Calculated properties

Task: estimate the r2SCAN result for cubic Be4RuSi in F-43m, #216.
Answer: atomic volume 8.9 Å³ per atom

Q: What does PBE give for trigonal FeNi2Cl6 in P-31m, #162?
A: The magnetic moment per atom is 0.00 Bohr magnetons per atom.